## o-hafnium dioxide (space group Pca21), Hf-site Mg neighboring Hf-site Si, charge -3, spin 1/2, about C1 symmetry, nucleus: O with 1 Si at 1.68 Å and 2 Hf at 2.17 to 2.21 Å, 1.68 Å from the atom with the most spin
r2SCAN on HSE06 geometries results
remark: the electron may be partly the host's own; the sign means little, as η is near 1
quadrupolar coupling constant χ of oxygen-17: 2.94 MHz

## monoclinic zirconium oxide (space group P21/c), Zr-site Ge neighboring Zr-site Hf, charge -1, spin 1/2, about C1 symmetry, nucleus: O with 3 Zr at 2.08 to 2.19 Å, 2.57 Å from the atom with the most spin
r2SCAN on HSE06 geometries results
remark: this charge is never the stable one
quadrupolar coupling constant χ of oxygen-17: -1.22 MHz
local spin population from Voronoi analysis: 0.041 electrons

## alpha-quartz SiO2 (space group P3221), Te on O's site, charge +1, spin 1/2, about C1 symmetry, nucleus: O with 2 Si at 1.59 to 1.63 Å, 3.19 Å from the atom with the most spin
r2SCAN on HSE06 geometries results
quadrupolar coupling constant χ of oxygen-17: -4.99 MHz
local spin population from Voronoi analysis: 0.019 electrons

## ordered Hf0.5Zr0.5O2 (space group Pc), O-site C neighboring Hf-site Si, polar orthorhombic phase, Hf and Zr in alternate (001) planes, charge -1, spin 1/2, on the O site with 2 Hf and 2 Zr at a mean 2.19 Å, about C1 symmetry, nucleus: O with 2 Zr at 2.12 to 2.26 Å and 2 Hf at 2.15 to 2.29 Å, 2.79 Å from the atom with the most spin
r2SCAN on HSE06 geometries results
remark: this charge is never the stable one
quadrupolar coupling constant χ of oxygen-17: -1.07 MHz
local spin population from Voronoi analysis: 0.029 electrons

## β-gallia, Ga-site Ag, charge 0, spin 1, on the Ga site with 6 O at a mean 2.00 Å, about Cs symmetry, nucleus: O with 2 Ga at 1.81 to 1.82 Å and 1 Ag at 2.08 Å, 2.08 Å from the atom with the most spin
r2SCAN on HSE06 geometries results
quadrupolar coupling constant χ of oxygen-17: 7.41 MHz
local spin population from Voronoi analysis: 0.140 electrons

## alpha-quartz germanium oxide (space group P3121), Ge-site Hf neighboring Ge-site P, charge 0, spin 1/2, about C1 symmetry, nucleus: O with 1 P at 1.53 Å and 1 Hf at 2.23 Å, 2.63 Å from the atom with the most spin
r2SCAN on HSE06 geometries results
remark: this charge is never the stable one
quadrupolar coupling constant χ of oxygen-17: -4.35 MHz
local spin population from Voronoi analysis: 0.098 electrons

## alpha-aluminium oxide, Al-site C neighboring Al-site Mg, charge +3, spin 3/2, about C1 symmetry, nucleus: O with 4 Al at 1.88 to 2.07 Å, 4.46 Å from the atom with the most spin
r2SCAN on HSE06 geometries results
remark: the ground state is unsure
quadrupolar coupling constant χ of oxygen-17: -2.41 MHz
local spin population from Voronoi analysis: 0.240 electrons

## rutile TiO2 (space group P42/mnm), Ir on Ti's site, charge +3, spin 1, about D2h symmetry, nucleus: O with 3 Ti at 1.93 to 2.01 Å, 3.5 Å from the atom with the most spin, mean of 4 alike
r2SCAN on HSE06 geometries results
remark: the ground state is unsure; the sign means little, as η is near 1
quadrupolar coupling constant χ of oxygen-17: -1.17 MHz

## wurtzite ZnO (space group P63mc), Ag on Zn's site next to Mg on Zn's site, charge 0, spin 1/2, about C1 symmetry, nucleus: O with 1 Mg at 1.92 Å, 2 Zn at 1.97 to 1.99 Å and 1 Ag at 2.09 Å, 2.09 Å from the atom with the most spin
r2SCAN on HSE06 geometries results
quadrupolar coupling constant χ of oxygen-17: -2.56 MHz
local spin population from Voronoi analysis: 0.136 electrons

## cubic yttrium(III) oxide, Y-site Ge neighboring Y-site Ge, charge -1, spin 1/2, on the Y site with 6 O at a mean 2.28 Å and the Y site with 6 O at a mean 2.28 Å, about C1 symmetry, nucleus: O with 1 Ge at 1.87 Å and 3 Y at 2.36 to 2.45 Å, 1.87 Å from the atom with the most spin
r2SCAN on HSE06 geometries results
remark: this charge is never the stable one
quadrupolar coupling constant χ of oxygen-17: -4.27 MHz
local spin population from Voronoi analysis: 0.106 electrons

## zircon-type hafnium orthosilicate, Si-site B neighboring O-site N, charge -1, spin 1/2, about Cs symmetry, nucleus: O with 1 Si at 1.62 Å and 2 Hf at 2.11 to 2.25 Å, 2.86 Å from the atom with the most spin, mean of 2 alike
r2SCAN on HSE06 geometries results
remark: the sign means little, as η is near 1
quadrupolar coupling constant χ of oxygen-17: -2.76 MHz